[ωB97M(2)//PBE0-D3(BJ)] the gas-phase reaction Ti(vinyl)(OMe)3 → Ti(OMe)3 + vinyl (remark: not checked against measurements): bond strength as the dissociation enthalpy at T = 298 K = 276.1 kJ/mol
[ωB97M-V//PBE0-D3(BJ)] the gas-phase reaction GaMe3(PH3) → GaMe3 + PH3 (remark: this method missed its lab check): bond strength as the dissociation enthalpy at T = 298 K = 26.3 kJ/mol, free energy change ΔG for the reaction at 298 K, 1 bar = -15 kJ/mol, free energy change ΔG for the reaction at 500 K, 1 bar = -43 kJ/mol, free energy change ΔG for the reaction at 700 K, 1 bar = -70 kJ/mol
[ωB97M(2)//PBE0-D3(BJ)] gas-phase reaction TeF2 → TeF + F (remark: spin-orbit coupling is treated only roughly): bond strength as the dissociation enthalpy at T = 298 K = 358.3 kJ/mol
[ωB97M-V//PBE0-D3(BJ)] gas-phase reaction Cr(CO)5(SMe2) → Cr(CO)4(SMe2) + CO (remark: this method missed its lab check): bond strength as the dissociation enthalpy at T = 298 K = 144.1 kJ/mol, free energy change ΔG for the reaction at 298 K, 1 bar = 96 kJ/mol, free energy change ΔG for the reaction at 500 K, 1 bar = 62 kJ/mol, free energy change ΔG for the reaction at 700 K, 1 bar = 29 kJ/mol